[r2SCAN] (11-20) WTaN surface (space group P3m1, no. 156), 4.6 Å film: avg. NN distance r_NN = 2.050 Å, extent of the slab's atomic coordinates along the surface normal = 3.100 Å, minimum nearest-neighbour distance = 2.013 Å
[HSE06] (100) HgTl2GeTe4 surface (space group I-42m, no. 121), 8.3 Å film: avg. NN distance r_NN = 2.805 Å, extent of the slab's atomic coordinates along the surface normal = 7.250 Å, minimum nearest-neighbour distance = 2.594 Å
[PBEsol] (110) L21 AlFe2Mn surface, 7.9 Å film (remark: not the ground state): avg. NN distance r_NN = 2.394 Å, extent of the slab's atomic coordinates along the surface normal = 6.316 Å, minimum nearest-neighbour distance = 2.350 Å
[r2SCAN] Ti4W (space group P21/m), (001) surface, 13.8 Å film: avg. NN distance r_NN = 2.622 Å, extent of the slab's atomic coordinates along the surface normal = 12.49 Å, minimum nearest-neighbour distance = 2.496 Å
[r2SCAN] (100) Zr5HfN5 surface (space group C2/m, no. 12), 14.5 Å film: avg. NN distance r_NN = 2.211 Å, extent of the slab's atomic coordinates along the surface normal = 13.01 Å, minimum nearest-neighbour distance = 2.120 Å
[r2SCAN] (10-10) Zn6Pt3Ba2 surface (space group P-62m, no. 189), 6.8 Å film: avg. NN distance r_NN = 2.617 Å, extent of the slab's atomic coordinates along the surface normal = 4.801 Å, minimum nearest-neighbour distance = 2.437 Å
[HSE06+D3] Ga5InSe5S (space group Cm, no. 8), 2D sheet, 2 layers: avg. NN distance r_NN = 2.439 Å, vertical distance between the top and bottom atoms = 13.20 Å, average layer-to-layer distance = 8.235 Å
[r2SCAN] (110) GaAgMgCa surface (space group F-43m, no. 216), 7.3 Å film: avg. NN distance r_NN = 2.916 Å, extent of the slab's atomic coordinates along the surface normal = 5.498 Å, minimum nearest-neighbour distance = 2.854 Å